r2SCAN gives SiC (silicon carbide) (P6₃mc) (4H, tensile loading ∥ [101̄0], uniaxial stress state) a Si-C bond length (most elongated bond of this type) under a tensile strain of 0% of 1.885 Å, a Si-C bond length (most elongated bond of this type) under a tensile strain of 1% of 1.896 Å, a Si-C bond length (most elongated bond of this type) under a tensile strain of 2.5% of 1.914 Å, a Si-C bond length (most elongated bond of this type) under a tensile strain of 5% of 1.947 Å, a Si-C bond length (most elongated bond of this type) under a tensile strain of 7.5% of 1.985 Å and a Si-C bond length (most elongated bond of this type) under a tensile strain of 10% of 2.030 Å.